According to DFT (r2SCAN), Zr4GeSi7 (space group P-1) has a magnetic moment of 0.00 μB per atom.